DFT results

compound; method; epitaxial strain on GaAs(111) (best simple symmetry-preserving lattice match) [%]
full-Heusler Co₂SiTi; DFT-r2SCAN; 0.8